Simulation summary

amorphous In-Zn oxide (In:Zn = 2:1), Zn atom (bonded to 4 O; 3.75 Å from the defect) at an O vacancy (charge +2; the missing O was bonded to 1 In and 3 Zn; nearest metals Zn at 1.8 Å, Zn at 2.0 Å, In at 2.7 Å, Zn at 2.7 Å and In at 3.3 Å)
functional: r²SCAN
remark: such values missed their lab check; a learned potential made the glass
⁶⁷Zn NMR quadrupolar coupling parameter C_Q: -23.7 MHz
EFG asymmetry parameter η: 0.52

InMe3 adsorbed on bare anatase TiO2(001), coverage 0.78 per nm², reacted: split into InCH3 (on O) and 2 × CH3 (on Ti), 2 In-C bonds opened
functional: HSE06-D3//r²SCAN+rVV10
remark: not checked against measurements; the real surface's reconstruction is left out; the surface is metastable, as it has a lower form; other products may be lower
reactive adsorption energy relative to the gas-phase molecule (negative = exothermic): -2.85 eV